Calculated properties

When Ta2ZnAl (I4/mmm) is calculated with HSE06, the formation energy is -0.1 eV/atom.

Experiment gives SiTe (amorphous) an optical gap of 1.24 eV (mobility edge to mobility edge transition, pump-probe reflectivity). We ran rev-vdW-DF2 on silicon monotelluride (Cmc21, no. 36) and found that its calculated band gap is 0.4 eV.